Simulation summary

[PBEsol] Ge3As4 [I-43d, No. 220], (001) biaxial strain, ε∥ = +1.6%, ε⊥ = 0: energy difference ΔE with respect to the unstrained lattice = 1.732 meV/atom, direction-averaged in-plane stress σip (positive for tension) = 0.753 GPa
[rigid-ion Morse (force field)] SnMg2GeO6 [R3, No. 146], (11-20) biaxial strain, ε∥ = +2%, ε⊥ = 0: energy difference ΔE with respect to the unstrained lattice = 11.70 meV/atom, direction-averaged in-plane stress σip (positive for tension) = 8.582 GPa
[PBEsol] Ag2Cu2Al [R3m], +2.4% uniaxial strain along [0001]: energy difference ΔE with respect to the unstrained lattice = 3.260 meV/atom
[r2SCAN] AlGa3N4 [P3m1, No. 156], biaxial ε∥ = +1%, (0001) plane: energy difference ΔE with respect to the unstrained lattice = 3.137 meV/atom, direction-averaged in-plane stress σip (positive for tension) = 4.441 GPa
[MACE-MPA-0 (machine-learned potential)] In2Ca3As4 [Pnnm, No. 58], biaxial ε∥ = -3%, (010) plane: energy difference ΔE with respect to the unstrained lattice = 14.35 meV/atom, direction-averaged in-plane stress σip (positive for tension) = -3.011 GPa
[MACE-MPA-0+D3(BJ) (machine-learned potential)] CsPbFBr2 [P4/mmm], -2.25% uniaxial strain along [110], other dimensions held: energy difference ΔE with respect to the unstrained lattice = 1.877 meV/atom, uniaxial stress (+ tensile, − compressive) = -0.765 GPa
[PBEsol] LaPbAlTiO6 [F-43m], +1% uniaxial strain along [001]: energy difference ΔE with respect to the unstrained lattice = 0.758 meV/atom, uniaxial stress (+ tensile, − compressive) = 2.282 GPa
[rev-vdW-DF2] MoSeTe [P-6m2, No. 187], biaxial ε∥ = +2%, (0001) plane: energy difference ΔE with respect to the unstrained lattice = 9.524 meV/atom, direction-averaged in-plane stress σip (positive for tension) = 3.350 GPa
[PBEsol] Ba2ZrTiO6 [Pmm2], -2.25% biaxial strain in the (001) plane (remark: doubtful: it includes the strain energy of another functional's geometry): energy difference ΔE with respect to the unstrained lattice = 2.160 meV/atom
[PET-MAD-S 1.6 (machine-learned potential)] HfZr3C4 [P4/mmm], +1% biaxial strain in the (001) plane, other dimensions held: energy difference ΔE with respect to the unstrained lattice = 4.234 meV/atom, direction-averaged in-plane stress σip (positive for tension) = 5.111 GPa
[SevenNet-0 (machine-learned potential)] MoPAs [Cm, No. 8], uniaxial [100] strain of +0.8%: energy difference ΔE with respect to the unstrained lattice = 0.381 meV/atom, uniaxial stress (+ tensile, − compressive) = 0.942 GPa
[LDA] ZnCuO2 [P-4m2, No. 115], (001) biaxial strain, ε∥ = +3%, ε⊥ = 0 (remark: doubtful): energy difference ΔE with respect to the unstrained lattice = 19.65 meV/atom
[PBEsol] SnGeBi4Te8, 2D form, strained +2.4% along both in-plane axes: energy difference ΔE with respect to the unstrained lattice = 7.628 meV/atom, mean in-plane 2D stress (positive = tensile) = 2.177 N/m
[PBEsol] Al2PAs [R3m, No. 160], (0001) biaxial strain, ε∥ = +3%, ε⊥ = 0: energy difference ΔE with respect to the unstrained lattice = 21.97 meV/atom, direction-averaged in-plane stress σip (positive for tension) = 5.140 GPa
[SevenNet-0 (machine-learned potential)] Sb2Se3, 2D form, strained +2% along both in-plane axes: energy difference ΔE with respect to the unstrained lattice = 2.509 meV/atom, mean in-plane 2D stress (positive = tensile) = 0.424 N/m
[EAM (force field)] CoFe7 [Im-3m, No. 229], biaxial ε∥ = -2%, (001) plane: energy difference ΔE with respect to the unstrained lattice = 5.349 meV/atom, direction-averaged in-plane stress σip (positive for tension) = -3.595 GPa